DFT results

PBE0-D3(BJ)//ωB97X-D3(BJ) gives the gas-phase dissociative electron attachment e⁻ + B(CH2SiMe3)Cl2 → B(CH2SiMe3)Cl + Cl⁻ (remark: not checked against measurements) a thermodynamic threshold energy at 0 K of 1.63 eV.

r²SCAN-D4//ωB97X-D3(BJ) gives the gas-phase ion-pair formation e⁻ + Cu(nacnac)(CO) → Cu(CO)⁻ (as loosely held pieces) + nacnac⁺ (rearranged) + e⁻ (nacnac: N,N'-dimethyl-2,4-pentanediiminato) (remark: not checked against measurements; a ground state's spin is unsure) a thermodynamic threshold energy at 0 K of 8.70 eV.

CCSD(T)//ωB97X-D3(BJ) gives ion-pair production in the gas phase (e + Rh(CO)(PH$_{3}$) → CO⁺ + Rh(PH$_{3}$)⁻ + e) (remark: not checked against measurements; a ground state's spin is unsure) a thermodynamic threshold energy at 0 K of 15.35 eV.

PBE0-D3(BJ)//ωB97X-D3(BJ) gives the gas-phase dissociative ionization e⁻ + CFCl → CCl + F⁺ + 2 e⁻ a thermodynamic threshold energy at 0 K of 22.32 eV.

B2GP-PLYP-D3(BJ)//ωB97X-D3(BJ) gives the gas-phase dissociative ionization e⁻ + ZnMe2(PMe3) → ZnMe(PMe3) + CH3⁺ + 2 e⁻ (remark: not checked against measurements) a thermodynamic threshold energy at 0 K of 12.85 eV.

r²SCAN-D4//ωB97X-D3(BJ) gives the reaction CHClBr(g) + e⁻ → CClBr⁺(g) + H(g) + 2e⁻ (remark: not checked against measurements) a thermodynamic threshold energy at 0 K of 12.52 eV.

PBE0-D3(BJ)//ωB97X-D3(BJ) predicts that the gas-phase dissociative ionization e⁻ + TaCl5(PMe3) → TaCl5 + PMe3⁺ + 2 e⁻ (remark: not checked against measurements) has a thermodynamic threshold energy at 0 K of 9.07 eV.

PBE0-D3(BJ)//ωB97X-D3(BJ) gives the electron-induced dipolar dissociation of gaseous HNiPr$_{2}$ into H⁻ and rearranged (CH$_{3}$)$_{2}$CHNHCH(CH$_{2}$)CH$_{3}$⁺ (parent molecule: diisopropylamine) (remark: not checked against measurements) a thermodynamic threshold energy at 0 K of 7.87 eV.

r²SCAN-D4//ωB97X-D3(BJ) gives the gas-phase dissociative electron attachment e⁻ + SnCl(NMe2)2 → Sn(NMe2)2⁻ + Cl (remark: not checked against measurements) a thermodynamic threshold energy at 0 K of 2.00 eV.

r²SCAN-D4//ωB97X-D3(BJ) gives the O⁻ + CoCl⁺ ion-pair channel of gas-phase CoOCl under electron impact (remark: not checked against measurements) a thermodynamic threshold energy at 0 K of 12.00 eV.

B2GP-PLYP-D3(BJ)//ωB97X-D3(BJ) gives the gas-phase dissociative electron attachment e⁻ + YCl2(OiPr) → YCl2 + OiPr⁻ (remark: not checked against measurements) a thermodynamic threshold energy at 0 K of 3.37 eV.

B2GP-PLYP-D3(BJ)//ωB97X-D3(BJ) gives the gas-phase ion-pair formation e⁻ + Al(MeCp)Me2 → AlMe2⁺ + MeCp⁻ + e⁻ (remark: not checked against measurements) a thermodynamic threshold energy at 0 K of 7.78 eV.

B2GP-PLYP-D3(BJ)//ωB97X-D3(BJ) gives the gas-phase dissociative electron attachment e⁻ + YH(OMe)2 → YH(OMe)⁻ + OCH3 (remark: not checked against measurements) a thermodynamic threshold energy at 0 K of 4.20 eV.

r²SCAN-D4//ωB97X-D3(BJ) predicts that the gas-phase dissociative electron attachment e⁻ + WF5(NHMe) → WF5⁻ + NHMe (remark: not checked against measurements) has a thermodynamic threshold energy at 0 K of 1.30 eV.

CCSD(T)//ωB97X-D3(BJ) gives the gas-phase DEA pathway of TaCl(NH$_{2}$) with TaCl⁻ as the ionic fragment and NH$_{2}$ as the neutral fragment (remark: not checked against measurements; a ground state's spin is unsure) a thermodynamic threshold energy at 0 K of 3.41 eV.

r²SCAN-D4//ωB97X-D3(BJ) predicts that dissociative electron attachment to gas-phase SeO$_{2}$(OH)$_{2}$ yielding O⁻ and SeO(OH)$_{2}$ (remark: not checked against measurements) has a thermodynamic threshold energy at 0 K of 1.11 eV.

ωB97M-V//ωB97X-D3(BJ) gives the gas-phase dissociative ionization e⁻ + SiF2Cl2 → SiFCl2 + F⁺ + 2 e⁻ (remark: not checked against measurements) a thermodynamic threshold energy at 0 K of 24.21 eV.

ωB97M-V//ωB97X-D3(BJ) gives the gas-phase ion-pair formation e⁻ + RuMe3 → RuMe2⁺ + CH3⁻ + e⁻ (remark: not checked against measurements) a thermodynamic threshold energy at 0 K of 9.74 eV.

CCSD(T)//ωB97X-D3(BJ) predicts that the reaction SeBr$_{4}$(g) + e⁻ → SeBr$_{3}$⁺(g) + Br(g) + 2e⁻ (remark: not checked against measurements) has a thermodynamic threshold energy at 0 K of 9.04 eV.

B2GP-PLYP-D3(BJ)//ωB97X-D3(BJ) gives the gas-phase dissociative electron attachment e⁻ + NHtBu → NtBu⁻ + H (parent molecule: tert-butylaminyl radical) (remark: not checked against measurements) a thermodynamic threshold energy at 0 K of 3.33 eV.

r²SCAN-D4//ωB97X-D3(BJ) gives the reaction CHBr$_{3}$(g) + e⁻ → CBr$_{3}$⁺(g) + H(g) + 2e⁻ a thermodynamic threshold energy at 0 K of 11.51 eV.

ωB97M-V//ωB97X-D3(BJ) predicts that the gas-phase ion-pair formation e⁻ + AlMe(NH2)2 → AlMe(NH2)⁺ + NH2⁻ + e⁻ (remark: not checked against measurements) has a thermodynamic threshold energy at 0 K of 10.27 eV.

B2GP-PLYP-D3(BJ)//ωB97X-D3(BJ) gives the gas-phase dissociative electron attachment e⁻ + Ta(NEt)Br3 → TaBr3 + NEt⁻ (remark: not checked against measurements; a ground state's spin is unsure) a thermodynamic threshold energy at 0 K of 6.49 eV.

B2GP-PLYP-D3(BJ)//ωB97X-D3(BJ) gives the gas-phase reaction e + CHBrI → CHBr + I⁺ + 2e (remark: not checked against measurements; a ground state's spin is unsure) a thermodynamic threshold energy at 0 K of 12.74 eV.

ωB97M-V//ωB97X-D3(BJ) predicts that the gas-phase dissociative electron attachment e⁻ + CoCp(CNMe) → Co(CNMe) + Cp⁻ (CNMe: methyl isocyanide) (remark: not checked against measurements; spin-contaminated) has a thermodynamic threshold energy at 0 K of 2.03 eV.

r²SCAN-D4//ωB97X-D3(BJ) gives the gas-phase dissociative electron attachment e⁻ + CH2FCHF → CH2F⁻ + CHF (parent molecule: 1,2-difluoroethyl radical) (remark: not checked against measurements) a thermodynamic threshold energy at 0 K of 3.88 eV.

B2GP-PLYP-D3(BJ)//ωB97X-D3(BJ) gives the gas-phase dissociative ionization e⁻ + SiCl(OMe)3 → Si(OMe)3⁺ + Cl + 2 e⁻ (remark: not checked against measurements) a thermodynamic threshold energy at 0 K of 11.09 eV.

ωB97M-V//ωB97X-D3(BJ) gives the gas-phase dissociative ionization e⁻ + SnH3Me → SnH3 + CH3⁺ + 2 e⁻ (remark: not checked against measurements) a thermodynamic threshold energy at 0 K of 12.66 eV.

B2GP-PLYP-D3(BJ)//ωB97X-D3(BJ) predicts that the gas-phase dissociative electron attachment e⁻ + ZnCpEt → ZnCp⁻ + C2H5 (remark: not checked against measurements) has a thermodynamic threshold energy at 0 K of 0.87 eV.

r²SCAN-D4//ωB97X-D3(BJ) predicts that the reaction InF(NH$_{2}$)$_{2}$(g) + e⁻ → In(NH$_{2}$)$_{2}$⁺(g) + F(g) + 2e⁻ (remark: not checked against measurements) has a thermodynamic threshold energy at 0 K of 11.56 eV.

PBE0-D3(BJ)//ωB97X-D3(BJ) gives the MoCl$_{3}$⁻ + Br dissociation channel of electron attachment to an isolated MoCl$_{3}$Br molecule (remark: not checked against measurements) a thermodynamic threshold energy at 0 K of 0.45 eV.

CCSD(T)//ωB97X-D3(BJ) predicts that the gas-phase ion-pair formation e⁻ + SnOBr2 → SnBr2⁺ + O⁻ + e⁻ (remark: not checked against measurements) has a thermodynamic threshold energy at 0 K of 10.63 eV.